DFT results

Compound & Space group & Case & Method & Remark & Result \\
\hline
MgLa3Al & Cmcm & (001) surface, 8.2 Å film & PET-OMat-S (machine-learned potential) & - & surface energy γ 0.7 J/m² \\
half-Heusler PtTiGe & - & substitutional Ca on the Ti site, 1/8 substitution & HSE06 & - & calculated max. energy gap near E_F 1.232 eV; calculated highest occupied to lowest unoccupied eigenvalue gap 0.000 eV \\
Ca-Mg-Zr compound CaMg14Zr & P4/mmm & neutral Ca-on-Mg antisite (site 4 of 5), supercell size: 32 atoms, reference: pure elements & MACE-MPA-0 (machine-learned potential) & - & formation enthalpy 0.3 eV \\
Mo2SeTe3 & Cm & sheet, 1 layer & rSCAN & doubtful & electron affinity 4.1 eV \\
Li-Sc-Pd-Sn compound LiScPdSn & F-43m & (110)-oriented surface, 9.1 Å thick & r2SCAN & - & E_vac − E_F 2.8 eV \\
tungsten molybdenum aluminum nitride (WMoAl2N4) & P3m1 & substitutional P on the N site (next to 4 Al), 1/16 substitution & HSE06 & - & calculated highest occupied to lowest unoccupied eigenvalue gap 0.140 eV \\
LiBa3Ta2O9 & P-3m1 & Nb substituting for Ta, 1 in 6 & HSE06 & - & near-Fermi-level density of states (DOS, window half-width ≈ 0.4 eV) 0.503 states/eV per atom \\
gold cobalt oxide (AuCoO2) & R-3m & (11-20)-oriented surface, 7.2 Å thick & HISS & - & electron affinity 3.9 eV \\
Ti5Se4 & I4/m & Bi substituting for Ti (7-fold site), 6.67% Bi & r2SCAN+SOC & - & near-Fermi-level density of states (DOS, window half-width ≈ 0.4 eV) 0.681 states/eV per atom \\
Ag-Cu compound Ag7Cu2 & C2/m & neutral Ag self-interstitial, supercell of 36 atoms & HSE06 & - & near-Fermi-level density of states (DOS, window half-width ≈ 0.4 eV) 0.205 states/eV per atom \\
sodium technetium iodide (Na2TcI6) & R-3 & - & vdW-DF3-opt1 & - & enthalpy of formation -0.9 eV/atom \\
TaBaNO2 & Imma & - & MACE-MPA-0 (machine-learned potential) & - & Hill-averaged shear modulus G_H 104.7 GPa; aggregate Young's modulus Y (VRH) 260.6 GPa; maximum zone-centre vibrational frequency of the computational cell 875.5 cm-1; Poisson's ratio (Voigt–Reuss–Hill average) 0.245; isotropic aggregate V_P 6.046 km s⁻¹; v_t (polycrystal) 3.513 km s⁻¹ \\
magnesium vanadium oxide (Mg2V3O8) & C2/m & (100)-oriented surface, 9.8 Å thick & PBEsol & - & IP 3.1 eV \\
orthorhombic InS & Pnnm & Cr substituting for In, 1 in 16 & PBEsol & - & lattice parameter a 3.990 Å; b 11.08 Å; lattice parameter c 3.959 Å; mean distance between the dopant and its 4 nearest neighbours 2.395 Å; change in average atomic volume -5.156 % \\
NiBa4SbO8 & Cmmm & neutral vacant O site (next to 1 Sb), supercell of 28 atoms & LDA+U & doubtful: the moment doesn't fit the electron count, so bands are partly filled on this k-mesh & total spin magnetic moment of the cell 2.679 μB; max. atomic spin moment m_s 1.425 μB \\
MnFe2Ni3 & C2/m & (100) surface, 3.7 Å film & r2SCAN+rVV10 & doubtful: it includes the strain energy of another functional's geometry & surface energy γ 2.6 J/m² \\
Ga2AgAsSe2 & I-4m2 & substitutional Sn on the Ga site, 1/10 substitution & LDA & doubtful: the moment doesn't fit the electron count, so bands are partly filled on this k-mesh & total spin magnetic moment of the cell 0.623 μB; max. atomic spin moment m_s 0.076 μB \\
HfSeHBr & R3m & 2D slab, 1-layer & r2SCAN+SOC & doubtful & IP 6.3 eV \\
Hf-Fe-Cu compound Hf2FeCu & Fm-3m & (110)-oriented surface, 4.5 Å thick & HSE06 & - & calculated E_gap 0.0 eV \\
Pt2TiS2Se4 & P-3m1 & neutral vacant Se site (site 2 of 2), supercell of 36 atoms & rVV10 & - & near-Fermi-level density of states (DOS, window half-width ≈ 0.4 eV) 0.467 states/eV per atom \\
Ti-Co-Pt-Al compound TiCoPtAl & I-4m2 & substitutional Zr on the Ti site, 1/8 substitution & HSE12s & doubtful: the average over energy may be far from the value at the Fermi level itself, and can even change the other way & near-Fermi-level density of states (DOS, window half-width ≈ 0.4 eV) 0.103 states/eV per atom \\
MgCdHgS3 & Imm2 & (010) surface, 6.2 Å film & PET-OMat-S (machine-learned potential) & - & surface energy γ 0.4 J/m² \\
zinc tin selenide (Zn3SnSe4) & I-42m & - & HSE06 & - & mean atomic volume 26 Å³/atom \\
Sc5SbTe4 (001) surface & I4/m & 8.7 Å thick & LDA & - & near-Fermi-level density of states (DOS, window half-width ≈ 0.2 eV) 0.707 states/eV per atom \\